| Crystal | Case | Functional | Remark | Result |
|---|---|---|---|---|
| monoclinic (P21/c) ZrO2 with Sn on 37.5% of the cation sites | stress-free, one quasi-random Zr20Sn12O64 cell | r2SCAN meta-GGA | the monoclinic phase is strongly distorted | mean strain-clamped static permittivity, electronic plus ionic 21.4; smallest principal component of the clamped static dielectric tensor 15.2; middle principal static relative permittivity at fixed strain 21.3; maximum principal static dielectric constant, strain-clamped 27.8 |
| perovskite-structured BaTiO3 with 1 vacancy on the Ba sublattice and 1 on the O sublattice per 8 f.u. | lowest-energy configuration found, relaxed at zero stress, space group Cm, pseudocubic axes a ≤ b ≤ c, single domain, clamped, 0 K | GGA-PBEsol | the same calculation in r2SCAN+rVV10 missed its lab check; the cell is polar, so this may be a frozen ferroelectric's response | average total (electronic + ionic) dielectric constant 67.5; static ε_r (E ∥ a) 89.2; total (electronic + ionic) dielectric constant along b 89.2; zero-frequency relative permittivity for E ∥ c 24.3 |
| polar o-HfO2 with 12.5% of the cations replaced by Pr and 3.12% of the O sites left vacant as compensation | relaxed lattice parameters and positions (zero stress), one Hf28Pr4O62 SQS, no configurational averaging | HSE06 hybrid DFT | the polar phase is strongly distorted | mean strain-clamped static permittivity, electronic plus ionic 24.3; static dielectric constant for E ∥ a (long axis), clamped cell 20.3; ε_22^S (static) 25.5; static dielectric constant along the polar c axis at fixed strain 27.2 |
| monoclinic (P21/c) ZrO2 with Ge on 9.38% of the cation sites | stress-free, one quasi-random Zr29Ge3O64 cell | HSE06 hybrid DFT | - | mean strain-clamped static permittivity, electronic plus ionic 19.1; smallest principal component of the clamped static dielectric tensor 16.4; middle principal static relative permittivity at fixed strain 19.5; maximum principal static dielectric constant, strain-clamped 21.4 |